formula & space group & case & theory & remark & result \\
\hline
Ti7CuAl6 & P2/m, #10 & - & mBEEF & - & near-Fermi-level density of states (DOS, window half-width ≈ 0.4 eV) 0.841 states/eV per atom \\
LaPd2Ga & P6_3/mmc, #194 & - & hybrid DFT (HSE06) & doubtful: it includes the strain energy of another functional's geometry & E_form -1.00 eV/atom \\
RhTeBr & C2/m, #12 & nanosheet, thickness of 3 layers & HSE06+D3 & - & valence band maximum below the vacuum level 5.89 eV \\
B4P3N & Imm2, #44 & - & rev-vdW-DF2 & doubtful: the gap is so narrow that the bands may be inverted & me* 0.39 m_e \\
Rh & - & Pb_Rh, 1 of 27 replaced & r2SCAN+rVV10 & - & substitutional energy 0.88 eV \\
Ga3AlN3As & Cm, #8 & neutral F_i, 32-site supercell & DFT (PBEsol) & - & near-Fermi-level density of states (DOS, window half-width ≈ 0.4 eV) 0.057 states/eV per atom \\
Ta3Mo3S5NSe6 & - & nanosheet, dopants close together & r2SCAN+SOC & doubtful: it includes the strain energy of another functional's geometry & energy of the pair relative to the two isolated defects -0.754 eV \\
T-YNbO4 & - & Ir_Nb, 1 of 8 replaced & DFT (r2SCAN) & - & a-axis lattice constant 5.193 Å; lattice parameter c 10.98 Å; mean distance between the dopant and its 4 nearest neighbours 1.877 Å; change in cell volume per atom -0.166 % \\
TaWSi(010) surface & Ima2, #46 & film 12.0 angstroms in thickness & r2SCAN+rVV10 & - & near-Fermi-level density of states (DOS, window half-width ≈ 0.2 eV) 0.648 states/eV per atom \\
BaSr2Ag3O6 & C2/m, #12 & - & hybrid DFT (HSE06) & - & bulk modulus K 97 GPa \\
IrCo2Ga & F-43m, #216 & - & vdW-DF & doubtful: it includes the strain energy of another functional's geometry & E_form -0.01 eV/atom \\
ordered W0.125Mo0.875 & P4/mmm, #123 & neutral Mo_W, 32-site supercell & mBEEF & - & near-Fermi-level density of states (DOS, window half-width ≈ 0.4 eV) 0.623 states/eV per atom \\